At the harmonic transition-state theory on r2SCAN+rVV10//rev-vdW-DF2 level, the reaction MoCp2Cl2* + O* → Mo(cyclo[CCHCHCHCH])CpCl2* + OH* on Mo(110) (remark: the same calculation in rev-vdW-DF2 missed its lab check on barriers; the path may rise further; the barrier may be far too high, as the path may not begin at the reactant's lowest pose; only an estimate, as no saddle converged; further bonds break past the saddle) shows a lg(k_f/s⁻¹) at 200 °C, site-normalised, unit coverages of 4.7, a lg(k_f/s⁻¹) at 300 °C, site-normalised, unit coverages of 6.1, a lg(k_f/s⁻¹) at 400 °C, site-normalised, unit coverages of 7.1 and a log10 of the reverse reaction rate per site in s⁻¹ at unit coverages and 300 °C of -18.7.
According to rev-vdW-DF2//r2SCAN+rVV10, the reaction Ru(dmpd)2 → C14H21Ru* + H* (by C-H scission; Ru(dmpd)2 = bis(2,4-dimethylpentadienyl)ruthenium) at a full inhibitor layer of bis(dimethylamino)dimethylsilane (bound by SiMe2(NMe2)2 → SiC6H17N2* + ½ H2; 1.9 per nm²), less one molecule per cell, on clean (0001) facet of Ru (1.57 nm² periodic slab model) (remark: not checked against measurements; a higher saddle may lie on the way; a spectator ligand has slipped on or left its metal; an unconfirmed saddle; the inhibitors move aside, over an unknown barrier) has an E_TS relative to the separated reactants of -0.50 eV and a TS energy on the inhibited surface relative to that on the uninhibited surface, each at its best site of 2.45 eV.
According to PBEsol + Landauer transport, Σ3 (111)[1-10] symmetric tilt grain boundary of CsCl-structured RuAl with substitutional Cu on Ru sites (number of solute atoms per unit GB area = 3.24 nm⁻²) (remark: the same calculation in r2SCAN missed its lab check on pure metals' clean boundaries; the solute hardly binds there; the solute's site lies off the boundary plane; the functionals differ widely on the added resistance; may not be converged) has a solute contribution to the specific grain boundary resistance of 0.080 fΩ m², a resistance-area product of 1.57 fΩ m², a mean electron reflection probability of 68.6 % and a specific Landauer conductance (per unit area) of 0.4356 ×10¹⁵ S/m².
According to HSE06 at r2SCAN's lattice, B on Si's site next to F on O's site in α-quartz SiO2 (space group P3221) (charge 0, C1 symmetry, local vibrational mode: the 3rd highest of 5, in a phonon gap) (remark: its lab check passed, but had no case like this) has a harmonic frequency of 944 cm^-1.
At the transition-state theory with Eckart tunneling on PW6B95-D3(BJ)//ωB97X-D3(BJ) level, the gas-phase silylation NbF5 + SiH2Cl2 → Nb(SiHCl2)F4 + HF (remark: not checked against measurements) shows a log10 rate constant (cm3 molecule-1 s-1, 100 °C, high-P limit) of -37.0, a log10 rate constant (cm3 molecule-1 s-1, 200 °C, high-P limit) of -32.2, a log10 rate constant (cm3 molecule-1 s-1, 300 °C, high-P limit) of -29.1 and a log10 rate constant (cm3 molecule-1 s-1, 400 °C, high-P limit) of -26.8.
According to B2GP-PLYP-D3(BJ)//ωB97X-D3(BJ), the gas-phase dissociative ionization e⁻ + BMe2(NEtMe) → BMe2⁺ + NEtMe + 2 e⁻ (remark: not checked against measurements) has a thermochemical reaction threshold ΔE(0 K) of 11.20 eV.
According to transition-state theory on rev-vdW-DF2//r2SCAN+rVV10, the reaction HfCp(NMe2)3 → C11H22HfN3* + H* (by C-H scission; HfCp(NMe2)3 = (cyclopentadienyl)tris(dimethylamido)hafnium) at a full inhibitor layer of 1,3-dimethylimidazol-2-ylidene (bound by IMe → C5H7N2* + ½ H2; 3.4 per nm²), less one molecule per cell, on clean (111) facet of Cu (1.48 nm² periodic slab, gas held at 10 Pa) (remark: not checked against measurements; a higher saddle may lie on the way; an unconfirmed saddle; the inhibitors move aside, over an unknown barrier; with estimated vibrations) has an Arrhenius activation energy of the reaction from the adsorbed state at 250 °C of 1.61 eV, a common logarithm of the forward reaction rate coefficient (per second, from the adsorbed state) at 250 °C of -2.8 and a log10 of the reaction probability per impingement at T = 250 °C of -15.6.
At the PBEsol level, tetragonal (P42/nmc) ZrO2 with Ba on 6.25% of the cation sites and compensating vacancies on 3.12% of the O sites (clamped to the polar phase's (001) plane at -2% biaxial strain, in its own lowest orientation, one quasi-random Zr30Ba2O62 cell) (remark: not checked against measurements; the tetragonal cell is distorted, and is tetragonal only on average) shows a ⟨ε_∞⟩ of 5.45.
According to HSE06 on r2SCAN geometries, an H atom (neighbours Ga at 1.65 Å (which has 3 O), Zn at 1.72 Å (3 O); nearest O at 2.75 and 2.85 Å) at an O vacancy holding one H (charge 0; as H on metal; the missing O was bonded to 1 Ga and 2 Zn; nearest metals Ga at 1.7 Å, Zn at 2.1 Å, In at 2.6 Å, Zn at 3.0 Å and Zn at 3.4 Å) in amorphous InGaZnO4 (remark: not checked against measurements; a learned potential made the glass; this form is never the stable one in HSE06) has a ¹H isotropic hyperfine coupling constant of 26.1 MHz, a ¹H hyperfine coupling tensor principal component (smallest in magnitude) of 22.4 MHz, a middle eigenvalue of the ¹H hyperfine matrix (ordered by magnitude) of 23.0 MHz and a principal ¹H hyperfine coupling constant of greatest magnitude of 32.9 MHz.
According to B2GP-PLYP-D3(BJ)//ωB97X-D3(BJ), the gas-phase dissociative ionization e⁻ + HNEtMe → C2H5 + NHMe⁺ (rearranged) + 2 e⁻ (parent molecule: ethylmethylamine) (remark: this method's mean absolute error is over its lab check's limit) has a thermochemical reaction threshold ΔE(0 K) of 9.31 eV.
According to HSE06 (partly with r2SCAN force constants) + T-matrix and Boltzmann transport, a vacancy on O's site in monoclinic ZrO2 (space group P21/c) (fourfold O site, charge +2, no free-carrier scattering, 1e20 defects/cm³) (remark: the same calculation in r2SCAN missed its lab check on dopants that give free carriers; the defect's scattering is probably a little low; the host's anharmonic force constants fit less well than usual; a lower structure may have been missed; this charge state may not be the stable one) has a mean phonon-defect scattering rate τ⁻¹ at a frequency of 1.5 THz of 2.1 ns⁻¹, a mean phonon-defect scattering rate τ⁻¹ at a frequency of 2 THz of 6.7 ns⁻¹, a mean phonon-defect scattering rate τ⁻¹ at a frequency of 3 THz of 68 ns⁻¹, a mean phonon-defect scattering rate τ⁻¹ at a frequency of 4 THz of 130 ns⁻¹, a mean phonon-defect scattering rate τ⁻¹ at a frequency of 6 THz of 140 ns⁻¹ and a mean phonon-defect scattering rate τ⁻¹ at a frequency of 8 THz of 150 ns⁻¹.
At the PBEsol + transition-state theory with r2SCAN vibrations level, an adsorbed Si atom on Si-terminated RuSi(210) (CsCl structure) (most stable termination, unreconstructed) (remark: the same calculation in r2SCAN missed its lab check on pure metals' adatoms; this ideal face wouldn't be stable in equilibrium) shows a log10 of the surface-defect hopping diffusivity in cm²/s at 300 °C, transverse to [001] of -11.1.